DFT results

- Ge3NiRh2 (P-3m1, no. 164): r2SCAN ΔEf -0.17 eV/atom
- AgAlO8Se2 (C2/m, no. 12), at 6 GPa: HSE06+BSE binding energy of the lowest zero-momentum exciton 0.748 eV, real part of the complex refractive index at 589 nm with excitonic effects 1.855